Simulation summary

Na2TaNbO6 in No. 148
functional: PBE
atomic volume: 12.2 Å³/atom

bismuth thiophosphate in No. 63
functional: PBEsol
formation energy per atom: -0.25 eV per atom

ZrTaSi2 in Pmm2
functional: PET-MAD-S 1.6 (machine-learned potential)
remark: doubtful: it relaxed to a cell whose proportions differ from the given one's by over 8%
atomic volume: 17.2 Å³/atom

LaAlH6 in No. 166, +0.5% (0001) biaxial strain
functional: GW (G₀W₀@PBE)
theoretical lowest direct bandgap: 4.623 eV

La2FeAlO6 in No. 225
functional: r2SCAN+rVV10
formation energy per atom: -3.22 eV per atom

Zn3InAlO6 in R3m, +0.5% biaxial strain in the (0001) plane
functional: HSEsol
theoretical E_g: 2.98 eV

NiGe2 in Cmce, +1% biaxial strain in the (001) plane
functional: r²SCAN
maximum first-shell bond length around germanium: 3.085 Å
ε_⊥ (normal to the (001) plane): -0.638 %

CdZnPt2F12 in No. 2, -1.5% (001) biaxial strain
functional: PBE
remark: doubtful
harmonic average of the effective mass of holes over crystal directions: 3.452 m_0

Hf4Al2CN in P-3m1
functional: vdW-DF-C09
remark: doubtful: it includes the strain energy of another functional's geometry
formation energy per atom: -1.04 eV per atom

lead bromide in No. 166, starting from R-3m structure 2
functional: rVV10
total energy with respect to the R-3m structure (form 1): -0.810 meV/atom

SnGe3 in P63mc
functional: PBEsol
remark: doubtful
density of states within about 0.2 eV of the Fermi energy: 0.069 states/eV per atom

LiCl in P63mc
functional: PET-OMAD-S (machine-learned potential)
energy relative to the rock-salt phase: 15.79 meV/atom

La4Y2O9 in C2/m, at 5 GPa
functional: PBEsol
theoretical E_g: 3.71 eV

Ge3Hf3N8 in No. 6
functional: PBE
mass density: 6.961 g/cm3
avg. NN distance r_NN: 1.920 Å
length of lattice vector a: 8.297 Å
cell parameter along the b axis: 3.310 Å
unit-cell edge length c: 8.333 Å
∠(a, c) of the conventional cell: 115.6 deg

NbMoO4 in No. 12
functional: r²SCAN
atomic volume: 11.4 Å³/atom

hafnium oxide in No. 137, -1.6% (001) biaxial strain
functional: LDA
theoretical E_g: 4.41 eV
experiment: unstrained HfO2 (phase not stated): band gap 5.9 eV